DFT results

| Formula | Space group | System | Theory | Remark | Result |
|---|---|---|---|---|---|
| unsupported orthorhombic TiO2(110) film (α-PbO2 type, Pbcn, 4 cation layers) | - | indexed on a 4.5 × 5.5 × 4.9 Å cell, with 3 H2O taken up on each face per 35 Å² cell | one-shot HSE06 on r²SCAN+rVV10 orbitals and geometries | not checked against measurements; these methods wrongly put other TiO2 phases below rutile | energy relative to the bulk rutile (P42/mnm) phase and free H2O at 0 K -88.6 meV per cation; energy of the crystal that it was cut from relative to the bulk rutile (P42/mnm) phase -8.7 meV per cation |
| HfO2 in the orthorhombic Pbcn structure with 6.25% Y on the cation sublattice and 1.56% charge-compensating vacancies on the O sublattice | - | clamped to the polar phase's (111) plane at +3% biaxial strain, in its own lowest orientation, one quasi-random Hf30Y2O63 cell | r²SCAN+rVV10 | - | effective coordination number of Y 5.7; mean bond length of Y 2.248 Å; effective coordination number of Hf 5.8; mean bond length of Hf 2.091 Å; effective coordination number of O 2.9; mean bond length of O 2.098 Å |
| reaction Mo(PhEt)2* → Mo(PhEt)* + PhEt* on Mo(110) precovered with 4.6 NH per nm² | - | 1.75 nm² cell, PhEt: ethylbenzene | optB88-vdW//rev-vdW-DF2 | the same calculation in rev-vdW-DF2 missed its lab check on clean surfaces' barriers; the path may rise further; any barrier to entering the layer is left out; only an estimate, as no saddle converged | energy of the transition state relative to the gas-phase reactant -0.16 eV |
| process TaCl4(NiPr2)(g) + e⁻ → TaCl3(NiPr2)(g) + Cl⁺(g) + 2e⁻ | - | - | PBE0-D3(BJ)//ωB97X-D3(BJ) | not checked against measurements | thermochemical threshold energy at 0 K 16.63 eV |
| wurtzite beryllia | - | Pd in an interstitial position | DD-RSH-CAM | a lower state may be missing; this method missed its lab check on levels | zero phonon line (electron capture at charge +1) 6.08 eV; relaxation energy (electron capture at charge +1) 1.55 eV; mean phonon energy (electron capture at charge +1) 91 meV; classical barrier to nonradiative capture (electron capture at charge +1) 3.29 eV; emission peak if radiative (electron capture at charge +1) 4.52 eV; emission width at 300 K (electron capture at charge +1) 0.91 eV |
| β-Ga2O3 | C2/m | Li on Ga's site next to a vacancy of O, on the Ga site with 6 O neighbours at a mean 2.00 Å and the O site with 3 Ga neighbours at a mean 1.87 Å, net spin 1 μB at charge -1 and 0 μB at charge -2, in a metastable form at charge -1 | HISS | one charge is never the lowest (negative U); the host also self-traps holes; such values missed their lab check | emission width at 0 K (hole capture at charge -2) 0.55 eV |
| a-In–Ga–Zn–O with cation ratio In:Ga:Zn = 3:2:1 | - | O atom (bonded to 3 In and 1 Ga; 2.74 Å from the defect) at an O vacancy holding one H (charge +1; as H on metal; the missing O was bonded to 3 In and 1 Ga; nearest metals In at 2.1 Å, In at 2.3 Å, In at 2.3 Å, Ga at 2.4 Å and Ga at 3.7 Å) | r²SCAN | such values missed their lab check; a learned potential made the glass | quadrupole coupling C_Q of ¹⁷O -1.60 MHz; field-gradient asymmetry η 0.58 |
| amorphous gallium zinc oxide with an atomic Ga:Zn ratio of 2:1 | - | O atom (neighbours Ga at 1.86 Å (which has 4 O), Ga at 1.90 Å (4 O), Zn at 2.08 Å (4 O), Zn at 2.11 Å (4 O)), defect-free, quenched sample 2, 1 eV broadening, energy scale calibrated to ZnO's measured peak | LAK with a full core hole on r²SCAN geometries | such values missed their lab check; a learned potential made the glass | onset of the O K-edge absorption (where the cross-section reaches 0.25 Mb) 532.90 eV; centroid of the O K-edge absorption (over 528 to 548 eV) 538.87 eV; peak energy of the O K-edge absorption (1st of 3 peaks) 534.4 eV; peak energy of the O K-edge absorption (2nd of 3 peaks) 536.9 eV; peak energy of the O K-edge absorption (3rd of 3 peaks) 545.4 eV |
| ruthenium metal | P63/mmc | ordered Os-for-Ru substitution (1 per 16 Ru sites), neutral Ru15Os cell of symmetry P-6m2, in tension along [0001], other stresses relaxed | GGA-PBEsol | - | true tensile stress (at 10.6% tensile strain) 47.0 GPa; true tensile stress (at 11.2% tensile strain) 46.3 GPa; true tensile stress (at 12.5% tensile strain) 46.7 GPa; true tensile stress (at 15% tensile strain) 44.8 GPa |
| Ir(C2H4)2(acac) adsorbed on Ir(111) precovered with 7.4 Si per nm² | - | 1.61 nm² cell, acac: acetylacetonate | optB88-vdW//rev-vdW-DF2 | the same calculation in rev-vdW-DF2 missed its lab check on clean surfaces | adsorption energy (negative if bound) -3.20 eV |
| bare GeO2(110) in the rutile structure | - | ordered monolayer of the phosphonic acid C6H7O3P (R-PO(OH)2 → RPO3H* + H*, R = phenyl, H* on a surface anion), 4.2 molecules per nm², 3 per cell | BEEF-vdW on rev-vdW-DF2 geometries | this kind of calculation missed its lab check; sensitive to the slab's thickness; such changes were mostly too negative; not every molecule is bonded to the surface; protons moved, so the layer isn't quite the equation's product | change in work function on coating (the step in the vacuum level, with no band bending) -3.01 eV |
| cubic zinc(II) sulfide | - | substitutional F on the S site | DD-RSH-CAM | this method missed its lab check | highest stable charge 1 e; lowest stable charge -1 e |